DFT results

Task: estimate the DFT-r2SCAN result for LaAuAs (space group P4/nmm).
Answer: D_calc 9.29 g cm⁻³, formation energy ΔE_cp relative to the most competing phases 267 meV per atom, cohesion energy 4.37 eV/atom and DOS(E_F) 0.80 per eV per atom

Q: What does DFT-r2SCAN give for orthorhombic PaIr₂Ga intermetallic (space group Pnma)?
A: The D_calc is 15.78 g cm⁻³, the formation energy ΔE_cp relative to the most competing phases is 114 meV per atom, the cohesion energy is 6.60 eV/atom and the DOS(E_F) is 0.60 per eV per atom.

Q: What does r2SCAN+rVV10 give for triclinic RuBrCl₇ (space group P-1)?
A: The D_calc is 2.96 g cm⁻³, the formation energy ΔE_cp relative to the most competing phases is 33 meV per atom and the cohesion energy is 2.42 eV/atom.

Task: estimate the DFT-r2SCAN result for orthorhombic Na₃La₂B₃O₉ (space group Amm2).
Answer: D_calc 4.09 g cm⁻³, formation energy ΔE_cp relative to the most competing phases -2 meV per atom and cohesion energy 6.11 eV/atom

Task: estimate the DFT-r2SCAN result for monoclinic CaEuC₂O₆ (space group P2₁/m).
Answer: D_calc 4.14 g cm⁻³, formation energy ΔE_cp relative to the most competing phases 26 meV per atom and cohesion energy 6.04 eV/atom

Task: estimate the DFT-r2SCAN result for CsNa2 (space group I41/amd).
Answer: D_calc 1.49 g cm⁻³, formation energy ΔE_cp relative to the most competing phases 60 meV per atom, cohesion energy 0.89 eV/atom and DOS(E_F) 0.64 per eV per atom

Q: What does DFT-PBE give for hexagonal HoAl₃ intermetallic (space group P6₃/mmc)?
A: The D_calc is 5.24 g cm⁻³, the formation energy ΔE_cp relative to the most competing phases is 3 meV per atom and the DOS(E_F) is 0.38 per eV per atom.
In the lab, HoAl3 (cubic, Pm-3m) shows a density of 5.324 g/cm³ (X-ray density).

Task: estimate the r2SCAN+rVV10 result for orthorhombic strontium iron selenide (SrFe₂Se₄) (space group Ama2).
Answer: D_calc 4.73 g cm⁻³ and cohesion energy 4.16 eV/atom

Q: What does r2SCAN+rVV10 give for HfTeSe (space group C2/m)?
A: The D_calc is 7.53 g cm⁻³, the formation energy ΔE_cp relative to the most competing phases is 4 meV per atom and the cohesion energy is 5.22 eV/atom.

Q: What does DFT-r2SCAN give for monoclinic yttrium niobium oxide (YNbO₄) (space group P2/c)?
A: The D_calc is 5.57 g cm⁻³, the formation energy ΔE_cp relative to the most competing phases is -109 meV per atom and the cohesion energy is 7.11 eV/atom.
Experiment gives YNbO4 (C2/c) a density of 5.52 g/cm³.

Task: estimate the r2SCAN+U result for orthorhombic lithium chromium chloride (Li₂CrCl₄) (space group Imma).
Answer: D_calc 2.41 g cm⁻³ and formation energy ΔE_cp relative to the most competing phases 32 meV per atom

Task: estimate the DFT-r2SCAN result for LiMn3P2 (space group P-4m2).
Answer: D_calc 4.16 g cm⁻³, formation energy ΔE_cp relative to the most competing phases 82 meV per atom, cohesion energy 3.58 eV/atom and DOS(E_F) 0.25 per eV per atom